Simulation summary

Si(111) surface with each topmost Si atom bonded to one H atom, etch step (*Si)GeH2Cl + H2O(g) → *SiH + GeH2Cl(OH)(g) (H2O breaking the last Ge-Si back bond), simulation box with 1.15 nm² in-plane area / transition-state theory on HSE06-D3(BJ)//r²SCAN+rVV10 with a CCSD(T) cluster correction (remark: r2SCAN+rVV10 missed its lab check on barriers; a lower path may exist) / log10(r/s⁻¹) for barrier crossing per vacant site from the gas at 1 Torr and 25 °C: -28.9 / log10(r/s⁻¹) for barrier crossing per vacant site from the gas at 1 Torr and 250 °C: -15.6 / log10(r/s⁻¹) for barrier crossing per vacant site from the gas at 1 Torr and 600 °C: -8.4 / common logarithm of the rate coefficient in s⁻¹ for crossing the barrier from the adsorbed state at 25 °C: -23.1 / common logarithm of the rate coefficient in s⁻¹ for crossing the barrier from the adsorbed state at 250 °C: -8.9
α-cristobalite SiO2(101) with 4.9 single silanols per nm², reaction O-VO(OiPr)2* + H2O → O-V(OH)2(OiPr)2* (addition across a double bond; following O-H* + VO(OiPr)3 → O-VO(OiPr)2* + iPrOH; the grafted V is bonded to one O of the surface), 1.63 nm² cell / transition-state theory on ωB97M-V//r²SCAN+rVV10 (remark: not checked against measurements; a higher saddle may lie on the way) / log10(rate/s⁻¹) per free site from the gas at 1 Torr, 100 °C: -8.4 / log10(rate/s⁻¹) per free site from the gas at 1 Torr, 200 °C: -6.5 / log10(rate/s⁻¹) per free site from the gas at 1 Torr, 300 °C: -5.2 / log10(rate/s⁻¹) per free site from the gas at 1 Torr, 400 °C: -4.3 / log10 of the rate coefficient in s⁻¹ for crossing the barrier out of the adsorbed state at 100 °C: -5.8 / log10 of the rate coefficient in s⁻¹ for crossing the barrier out of the adsorbed state at 200 °C: -2.1
Br-terminated Ge(100)-(2×1) (one Br per dimer atom), etch step (*Ge)2(*GeBr)GeBr + MeOH(g) → (*Ge)2(*GeBr)Ge(OCH3) + HBr(g) (MeOH replacing Br), simulation box with 1.28 nm² in-plane area / transition-state theory on HSE06-D3(BJ)//r²SCAN+rVV10 with a ωB97M-V cluster correction (remark: r2SCAN+rVV10 missed its lab check on barriers; the saddle may be that of another motion) / log10(r/s⁻¹) for barrier crossing per vacant site from the gas at 1 Torr and 25 °C: -13.5 / log10(r/s⁻¹) for barrier crossing per vacant site from the gas at 1 Torr and 250 °C: -7.4 / log10(r/s⁻¹) for barrier crossing per vacant site from the gas at 1 Torr and 600 °C: -3.9 / common logarithm of the rate coefficient in s⁻¹ for crossing the barrier from the adsorbed state at 25 °C: -7.0 / common logarithm of the rate coefficient in s⁻¹ for crossing the barrier from the adsorbed state at 250 °C: 0.2